colquiriite-type LiSrAlF6, 300 K
functional: r²SCAN
phonon frequency below which 50% of the heat is carried: 49 cm⁻¹
phonon frequency below which 90% of the heat is carried: 130 cm⁻¹

NaTlS2 (R-3m), at 300 K
functional: r²SCAN
phonon frequency below which 50% of the heat is carried: 53 cm⁻¹
phonon frequency below which 90% of the heat is carried: 161 cm⁻¹

GdCrTeO6 (P-31c), at 600 K
functional: r2SCAN+U
phonon frequency below which 50% of the heat is carried: 72 cm⁻¹
phonon frequency below which 90% of the heat is carried: 306 cm⁻¹

Sr2GaGeN (P21/m), 600 K
functional: r²SCAN
phonon frequency below which 50% of the heat is carried: 53 cm⁻¹
phonon frequency below which 90% of the heat is carried: 105 cm⁻¹

Bi2Te3 (R3m), at 300 K
functional: r2SCAN+rVV10
phonon frequency below which 50% of the heat is carried: 21 cm⁻¹
phonon frequency below which 90% of the heat is carried: 79 cm⁻¹

B11 TiAg, 300 K
functional: r²SCAN
phonon frequency below which 50% of the heat is carried: 112 cm⁻¹
phonon frequency below which 90% of the heat is carried: 230 cm⁻¹

YWN3 (C2/c), 300 K
functional: r²SCAN
phonon frequency below which 50% of the heat is carried: 53 cm⁻¹
phonon frequency below which 90% of the heat is carried: 141 cm⁻¹

CuNi2TeO6 (P1), at 600 K
functional: r2SCAN+U
phonon frequency below which 50% of the heat is carried: 68 cm⁻¹
phonon frequency below which 90% of the heat is carried: 150 cm⁻¹

wurtz-kesterite Li2ZnGeSe4, 600 K
functional: r²SCAN
phonon frequency below which 50% of the heat is carried: 32 cm⁻¹
phonon frequency below which 90% of the heat is carried: 69 cm⁻¹

6H-SiC, 300 K
functional: r²SCAN
phonon frequency below which 50% of the heat is carried: 172 cm⁻¹
phonon frequency below which 90% of the heat is carried: 362 cm⁻¹

K2ZrGe2O7 (C2/c), 300 K
functional: r²SCAN
phonon frequency below which 50% of the heat is carried: 60 cm⁻¹
phonon frequency below which 90% of the heat is carried: 262 cm⁻¹

KPt2S3 (R-3m), 600 K
functional: r²SCAN
phonon frequency below which 50% of the heat is carried: 37 cm⁻¹
phonon frequency below which 90% of the heat is carried: 162 cm⁻¹

Ca2MgTeO6 (P21/c), at 600 K
functional: r²SCAN
phonon frequency below which 50% of the heat is carried: 81 cm⁻¹
phonon frequency below which 90% of the heat is carried: 206 cm⁻¹

AlMoO(PO4)2 (P4/ncc), 300 K
functional: r2SCAN+U
phonon frequency below which 50% of the heat is carried: 79 cm⁻¹
phonon frequency below which 90% of the heat is carried: 464 cm⁻¹

Ca3Cu2O4Br2 (I4/mmm), 600 K
functional: r2SCAN+rVV10
phonon frequency below which 50% of the heat is carried: 103 cm⁻¹
phonon frequency below which 90% of the heat is carried: 415 cm⁻¹

Ba3GaN3 (P63/m), at 300 K
functional: r²SCAN
phonon frequency below which 50% of the heat is carried: 37 cm⁻¹
phonon frequency below which 90% of the heat is carried: 182 cm⁻¹